{"formula": "PuNF", "sg": "R-3m", "xc": "r²SCAN", "atomisation energy per atom [eV atom⁻¹]": 5.61, "density [g/cc]": 10.87}
{"formula": "BaIrSi", "sg": "P4/nmm", "xc": "r²SCAN+rVV10", "atomisation energy per atom [eV atom⁻¹]": 5.69, "DOS at E_F [per eV per atom]": 0.44, "unrenormalised electronic heat capacity coefficient [mJ/(mol K²)]": 3.12}
{"formula": "Ba2HgPuS5", "sg": "Cc", "xc": "r²SCAN+rVV10", "atomisation energy per atom [eV atom⁻¹]": 4.50, "density [g/cc]": 6.13}
{"formula": "CeYCu2O2Se2", "sg": "P4mm", "xc": "r²SCAN", "atomisation energy per atom [eV atom⁻¹]": 5.49, "density [g/cc]": 6.65}
{"formula": "Ba2Zn", "sg": "Cmc21", "xc": "r²SCAN", "atomisation energy per atom [eV atom⁻¹]": 1.95, "DOS at E_F [per eV per atom]": 0.74, "unrenormalised electronic heat capacity coefficient [mJ/(mol K²)]": 5.19, "density [g/cc]": 4.13}
{"formula": "BaF", "sg": "I-43m", "xc": "r²SCAN", "atomisation energy per atom [eV atom⁻¹]": 4.54, "DOS at E_F [per eV per atom]": 0.04, "unrenormalised electronic heat capacity coefficient [mJ/(mol K²)]": 0.20, "density [g/cc]": 3.79}
{"formula": "Ag2NpBr6", "sg": "P-31m", "xc": "r²SCAN+rVV10", "atomisation energy per atom [eV atom⁻¹]": 3.35, "density [g/cc]": 5.86}
{"formula": "CsNpCl6", "sg": "P-1", "xc": "r²SCAN+rVV10", "atomisation energy per atom [eV atom⁻¹]": 3.76, "density [g/cc]": 4.00}
{"formula": "Ba3Np2O4N3", "sg": "P-1", "xc": "r²SCAN", "atomisation energy per atom [eV atom⁻¹]": 5.81, "density [g/cc]": 7.84}
{"formula": "K2NpSnCl8", "sg": "P2/m", "xc": "r²SCAN+rVV10", "atomisation energy per atom [eV atom⁻¹]": 3.68, "density [g/cc]": 3.09}
{"formula": "NaSr2AmTi4O12", "sg": "P-42m", "xc": "r²SCAN", "atomisation energy per atom [eV atom⁻¹]": 6.28, "density [g/cc]": 5.89}
{"formula": "Sr7Ca2", "sg": "P-31m", "xc": "r²SCAN", "atomisation energy per atom [eV atom⁻¹]": 1.88, "DOS at E_F [per eV per atom]": 0.40, "unrenormalised electronic heat capacity coefficient [mJ/(mol K²)]": 8.55, "density [g/cc]": 2.37}
{"formula": "Ba3Ag2", "sg": "R-3", "xc": "r²SCAN", "atomisation energy per atom [eV atom⁻¹]": 2.58, "DOS at E_F [per eV per atom]": 0.96, "unrenormalised electronic heat capacity coefficient [mJ/(mol K²)]": 11.25, "density [g/cc]": 5.06}
{"formula": "Sr5MgZn2", "sg": "I4/mcm", "xc": "r²SCAN", "atomisation energy per atom [eV atom⁻¹]": 1.81, "DOS at E_F [per eV per atom]": 0.98, "unrenormalised electronic heat capacity coefficient [mJ/(mol K²)]": 18.48}
{"formula": "Tl3Y3USe8", "sg": "R-3m", "xc": "r²SCAN+rVV10", "atomisation energy per atom [eV atom⁻¹]": 4.75, "density [g/cc]": 6.37}
{"formula": "Np(HPO3)2", "sg": "P-3m1", "xc": "r²SCAN+rVV10", "atomisation energy per atom [eV atom⁻¹]": 5.34, "density [g/cc]": 4.45}
{"formula": "Np3O8", "sg": "Cmmm", "xc": "r²SCAN", "atomisation energy per atom [eV atom⁻¹]": 6.41, "density [g/cc]": 8.43}
{"formula": "Ba5Sr", "sg": "P4/mmm", "xc": "r²SCAN", "atomisation energy per atom [eV atom⁻¹]": 2.02, "DOS at E_F [per eV per atom]": 0.66, "unrenormalised electronic heat capacity coefficient [mJ/(mol K²)]": 9.42, "density [g/cc]": 3.26}
{"formula": "Na2MgPaTe4", "sg": "P2/m", "xc": "r²SCAN+rVV10", "atomisation energy per atom [eV atom⁻¹]": 3.73, "density [g/cc]": 5.49}
{"formula": "LiPu2N3", "sg": "Immm", "xc": "r²SCAN", "atomisation energy per atom [eV atom⁻¹]": 5.04, "density [g/cc]": 10.46}
{"formula": "K2PaSnS4", "sg": "P2/m", "xc": "r²SCAN+rVV10", "atomisation energy per atom [eV atom⁻¹]": 4.52, "density [g/cc]": 4.26}
{"formula": "BaLa2Ru", "sg": "Pmmn", "xc": "r²SCAN", "atomisation energy per atom [eV atom⁻¹]": 4.26, "DOS at E_F [per eV per atom]": 0.60, "unrenormalised electronic heat capacity coefficient [mJ/(mol K²)]": 5.68}